Calculated properties

Q: What does r2SCAN give for Ca2Rh5Ga2Si in P4/mbm?
A: The mean Bader basin volume (Ca) is 12.3 Å³, the mean Bader basin volume (Rh) is 19.6 Å³, the mean Bader basin volume (Ga) is 12.6 Å³ and the mean Bader basin volume (Si) is 11.9 Å³.

Task: estimate the r²SCAN+rVV10 result for orthorhombic As1 Na3 Sb2 Sr2 Yb1 in #38.
Answer: mean Bader basin volume (Na) 10.1 Å³, mean Bader basin volume (Sr) 22.4 Å³, mean Bader basin volume (Yb) 21.6 Å³, mean Bader basin volume (Sb) 55.1 Å³ and mean Bader basin volume (As) 51.5 Å³

Q: What does r²SCAN+rVV10 give for orthorhombic As3 Se1 Sn4 in #65?
A: The mean Bader basin volume (Sn) is 22.0 Å³, the mean Bader basin volume (As) is 25.9 Å³ and the mean Bader basin volume (Se) is 27.5 Å³.

Q: What does r2SCAN give for AgNbMoO6 in P-31c?
A: The mean Bader basin volume (Ag) is 17.5 Å³, the mean Bader basin volume (Nb) is 9.1 Å³, the mean Bader basin volume (Mo) is 8.6 Å³ and the mean Bader basin volume (O) is 13.5 Å³.

Q: What does r²SCAN+U give for monoclinic F11 Na1 Ti1 Zr2 in #12?
A: The mean Bader basin volume (Na) is 8.5 Å³, the mean Bader basin volume (Zr) is 9.6 Å³, the mean Bader basin volume (Ti) is 11.0 Å³ and the mean Bader basin volume (F) is 16.1 Å³.

Task: estimate the r2SCAN result for orthorhombic Ge4 Mn4 Ti3 in #71.
Answer: mean Bader basin volume (Ti) 11.6 Å³, mean Bader basin volume (Mn) 13.1 Å³ and mean Bader basin volume (Ge) 19.9 Å³

Task: estimate the r2SCAN result for orthorhombic Ce1 Pt1 Zn1 in #62.
Answer: mean Bader basin volume (Ce) 20.2 Å³, mean Bader basin volume (Pt) 26.1 Å³ and mean Bader basin volume (Zn) 15.4 Å³

Task: estimate the r2SCAN result for tetragonal Ge2 Mg1 Sm2 in #127.
Answer: mean Bader basin volume (Sm) 21.2 Å³, mean Bader basin volume (Mg) 13.5 Å³ and mean Bader basin volume (Ge) 30.9 Å³